According to r2SCAN+rVV10 with HSE06 band edges, S at the Se position (SSe) in BiIn₂Se₄ (space group P4/nnc) (at the chemical potential limit most favorable to the defect) (remark: further charges may be stable) has a formation energy with Fermi level at valence band top (charge 0) of 0.13 eV and a formation energy with Fermi level at valence band top (charge -2) of 4.36 eV.
According to r2SCAN with HSE06 band edges, F at the O position (FO) in ordered W₀.₅Mo₀.₅O₃ (space group Amm2) (Wyckoff position 4d (0, 0.25, 0.8), growth conditions most favorable for the defect) (remark: further charges may be stable) has a formation energy with Fermi level at valence band top (charge +1) of -2.33 eV and a formation energy with Fermi level at valence band top (charge 0) of 0.39 eV.